Simulation summary

With rev-vdW-DF2, we obtain for the band of the C-C stretch of CH3 bonded to C (mixed with the N-C stretch of CH2 bonded to C and N; the lower in wavenumber of 2 such; one mode per cell) at the reacting site after the step (O)2Hf(NEtMe)2* + H2O → (O)2Hf(NEtMe)(OH)* + HNEtMe (earlier: Hf(NEtMe)4 binds at O-H and loses NEtMe as HNEtMe, then the grafted group loses NEtMe as HNEtMe to another O-H) on amorphous SiO2 slab bearing 4.1 OH per square nanometer of surface (cell area 1.5 nm²) (remark: not checked against measurements; one small patch, and a learned potential made the glass; the product may have lower forms) a per-cell infrared absorption intensity for light polarized normal to the surface of 1.0 km/mol.